First-principles data

1. padmaite (BiPdSe): r2SCAN average volume per atom 22.9 Å³/atom